Simulation summary

- clean ruthenium (0001) surface, reaction Ru(tmm)(CO)3 → Ru(tmm)(CO)2* + CO* (Ru(tmm)(CO)3 = tricarbonyl(trimethylenemethane)ruthenium) at a full inhibitor layer of pentanenitrile (bound by BuCN → C5H8N* + ½ H2; 2.5 per nm²), 1.57 nm² supercell: r2SCAN+rVV10 (remark: not checked against measurements; from a constrained structure, not a true saddle; the inhibitors move aside, over an unknown barrier; the top may be a constrained point on the way into the layer) transition-state energy (relative to the separated reactants) 0.13 eV, shift of the transition-state energy by the inhibitor (inhibited less uninhibited surface, each at its best site) 4.06 eV
- polar orthorhombic (Pca21) ZrO2 with Yb on 6.25% of the cation sites and compensating vacancies on 1.56% of the O sites, stress-free, one quasi-random Zr30Yb2O63 cell, uniform polarization reversal through the tetragonal structure: DFT (PBEsol) (remark: not checked against measurements) switching barrier 29.6 meV per formula unit, energy of the reversed state relative to the start, with the dopants left in place 9.4 meV per formula unit, spontaneous polarization (half the charge switched along c) 49.4 μC/cm²
- amorphous InZnO_x (In/Zn = 5/1), In atom (bonded to 6 O; 1.99 Å from the defect) at an O vacancy (charge +2; the missing O was bonded to 3 In; nearest metals In at 2.0 Å, In at 2.3 Å, In at 2.7 Å, In at 3.2 Å and In at 3.3 Å): HSE06 on r2SCAN geometries (remark: such values missed their lab check, which had only other elements; a learned potential made the glass) quadrupole coupling C_Q of ¹¹⁵In -209 MHz
- gas-phase ion-pair process e⁻ + Y(OH)3 → Y(OH)2⁺ + OH⁻ + e⁻: r2SCAN-D4//ωB97X-D3(BJ) (remark: not checked against measurements) thermochemical threshold energy at 0 K 9.14 eV
- MoI2* → MoI* + I* on Mo(110) already carrying 10.7 × 10¹⁴ N adatoms/cm², surface cell area 1.12 nm²: r2SCAN+rVV10//rev-vdW-DF2 (remark: the same calculation in rev-vdW-DF2 missed its lab check on clean surfaces' barriers; the surface itself rearranges; the layer has a lower arrangement that the search missed; the barrier may be too high, as the path starts above the reactants' lowest state; the layer rearranges into a higher form than its reference, and a lower one may exist) activation barrier from the adsorbed reactant 1.40 eV
- uncovered (111) face of CoSi2 with a terminal silicon–cobalt–silicon trilayer, surface Si atom (bonded to 3 Co and 3 Si, and to O of the adsorbate; 0.1 Å below the adsorbate-free surface's top heavy atom) beside intact adsorbed SiMe3(OH), at a coverage of 0.91/nm²: r2SCAN on r2SCAN+rVV10 geometries Bader charge of Si (ground state) 0.90 e, Bader charge of Si (with the core hole, counting its charge) 0.07 e
- TaCpN adsorbed on N-terminated ε-TaN(10-11): rev-vdW-DF2 net Bader charge on the adsorbate -0.26 e, work function change on adsorption (one adsorbate per 1.12 nm²) -0.60 eV, highest harmonic wavenumber of the adsorbate 3154 cm-1
- wurtzite BeO [P6_3mc, no. 186], N substituting for O: DD-RSH-CAM (remark: this method missed its lab check on levels) zero phonon line (electron capture at charge 0) 7.44 eV, relaxation energy (electron capture at charge 0) 1.87 eV, mean phonon energy (electron capture at charge 0) 102 meV, lower bound on the Huang Rhys factor (electron capture at charge 0) 18.4, classical barrier to nonradiative capture (electron capture at charge 0) 4.16 eV, emission peak if radiative (electron capture at charge 0) 5.57 eV
- homogeneous gas-phase protolytic reaction between MoO2F2 and HI producing MoO2FI and HF: r2SCAN-D4//ωB97X-D3(BJ) (remark: the same calculation in ωB97M-V missed its lab check on activation energies) activation enthalpy at 298 K (from separated reactants, singlet path) 38.0 kJ/mol
- gas-phase dissociative electron attachment e⁻ + CF3C≡CH → CF2CCH⁻ + F, parent molecule: 3,3,3-trifluoropropyne: ωB97M-V//ωB97X-D3(BJ) (remark: not checked against measurements) thermochemical threshold energy at 0 K 3.79 eV
- polar orthorhombic (Pca21) ZrO2 with uncompensated vacancies on 1.56% of the O sites, (111) film at 0% biaxial strain, Zr32O63 cell: r2SCAN+rVV10 mean Bader charge of Zr 2.65 e, mean Bader charge of O -1.35 e
- an isolated pair of neutral Kr and Sb atoms, lowest electronic state found, positive if the Sb end is positive: scalar-relativistic r2SCAN dipole moment (3.5 Å apart) -0.43 D, dipole moment (3.75 Å apart) -0.25 D
- pristine m-HfO2(-111), ordered monolayer of the thiol C11H22S (R-SH → RS* + H*, R = undec-10-enyl, H* on a surface anion): r2SCAN+rVV10 on rev-vdW-DF2 geometries (remark: this kind of calculation missed its lab check; at one density or more, protons moved, so the layer isn't quite the equation's product) packing density with the lowest energy per molecule (out of 2.29 and 4.58) 2.29 molecules/nm²
- gaseous tris(methylcyclopentadienyl)scandium (Sc(MeCp)3), C atom (bonded to H, 2 C and Sc; C-C 1.41 to 1.42 Å, C-Sc 2.50 Å; one of 6 alike), single molecule in vacuum: RPBE ΔSCF on r2SCAN+rVV10 geometries (remark: its lab check passed, but lacked some of these elements) core-level C 1s binding energy (from the vacuum level, calibrated to one measured line) 289.27 eV, core-level C 1s binding-energy shift (relative to C bonded to 4 H in gaseous CH4) -1.57 eV
- MoSi2-type Ti2Zn: r2SCAN+rVV10//rev-vdW-DF2 (remark: not checked against measurements) harmonic free energy of formation at 200 °C -0.182 eV/atom, harmonic free energy of formation at 300 °C -0.180 eV/atom, harmonic free energy of formation at 400 °C -0.177 eV/atom
- Si(111) with a full layer of F, one on each top Si atom, etch step (*Si)3Si• + CF4(g) → (*Si)3SiF + CF3(g) (the dangling bond taking F from CF4), 1.15 nm² surface cell: transition-state theory on rev-vdW-DF2//r2SCAN+rVV10 (remark: r2SCAN+rVV10 missed its lab check on barriers; semilocal DFT tends to lower or remove radicals' barriers) log10 of the rate of crossing the barrier in s⁻¹ (from the gas at 1 Torr, per free site, 25 °C) -10.2, log10 of the rate of crossing the barrier in s⁻¹ (from the gas at 1 Torr, per free site, 250 °C) -4.3, log10 of the rate of crossing the barrier in s⁻¹ (from the gas at 1 Torr, per free site, 600 °C) -0.9, log10 of the rate constant of crossing the barrier in s⁻¹ (from the adsorbed state, 25 °C) -1.8
- Si2ON2 [Cmc21], As on Si's site: HSE06 hybrid DFT distance from the As atom to its nearest neighbour, O (charge +1) 1.70 Å, displacement of the As atom from the lattice site (charge +1) 0.02 Å, distance from the As atom to its nearest neighbour, N (charge -1) 1.89 Å, displacement of the As atom from the lattice site (charge -1) 0.38 Å, distance from the As atom to its nearest neighbour, N (charge -3) 1.94 Å, displacement of the As atom from the lattice site (charge -3) 0.63 Å
- clean RuAl(110) surface, surface Ru atom (bonded to 6 Al and 4 Ru, and to Xe of the adsorbate; level with the adsorbate-free surface's top heavy atom) beside reacted XeF2 (split into Xe (on Ru), F (on Al) and F (on Al and Ru)), at a coverage of 1.00/nm²: r2SCAN ΔSCF on r2SCAN+rVV10 geometries (remark: its lab check passed, but had no case like this; other products may be lower) core-level Ru 3d5/2 binding-energy shift (relative to the substrate's own line) -0.09 eV, initial-state part of the Ru 3d5/2 shift (relative to the substrate's own line) 0.00 eV, final-state (screening) part of the Ru 3d5/2 shift (relative to the substrate's own line) -0.09 eV
- the gas-phase reaction Zr(tBu)(OMe)3 → Zr(OMe)3 + tBu: r2SCAN-D4//PBE0-D3(BJ) (remark: not checked against measurements) bond dissociation enthalpy at 298 K 224.2 kJ/mol
- splitting of the germanium–oxygen bond of Ge(OH)3-OSiH3, a cluster mimicking the oxide formed from SiGe, by a water molecule in aqueous solution, neat H₂O, associative path, 3 added explicit H₂O: LC-ωPBE-D3(BJ)/SMD//B3LYP-D4 (remark: this method missed its lab check) Gibbs energy barrier at 25 °C (largest rise from the reactants or any minimum reached first) 54.0 kJ/mol, log10 of the Eyring rate per bond in s⁻¹ (25 °C, in pure water) 3.3
- Cu in place of one Al atom 4.0 Å below the Al-terminated Al3Ta(110) surface: BEEF-vdW on rescaled rev-vdW-DF2 geometries (remark: the same calculation in rev-vdW-DF2 missed its lab check on pure metals) substitution energy (Cu taken from solid Cu, Al returned to solid Al) 0.65 eV
- gas-phase reaction BH2Et → BHEt + H: PBE0-D3(BJ) B-H distance to the leaving ligand in the reactant 1.199 Å, total Wiberg-Mayer bond order to the leaving ligand 0.98, relaxed force constant of the bond that breaks 365 N/m, Bader charge on the leaving ligand in the reactant -0.64 e, electronic dissociation energy to unrelaxed fragments 444 kJ/mol
- gas-phase dissociative electron attachment e⁻ + IrCp(CO)(PF3) → Ir(CO)(PF3)⁻ + Cp: B2GP-PLYP-D3(BJ)//ωB97X-D3(BJ) (remark: not checked against measurements) thermochemical threshold energy at 0 K 2.09 eV
- the aqueous conversion of [Cu(C2H4NO2)(H2O)3]⁺ (square pyramidal, doublet, ligand bound by 1 O on N and 1 carbonyl O, protonated at amide N) to [Cu(C2H4NO2)(H2O)4]⁺ (octahedral, doublet, ligand bound by 1 O on N and 1 carbonyl O, protonated at amide N), balanced by liquid water; ligand, in any protonation state: acetohydroxamate: LC-ωPBE-D3(BJ)/SMD//B3LYP-D4 with no outer waters (remark: not checked against measurements) standard Gibbs energy change at 25 °C 11.2 kJ/mol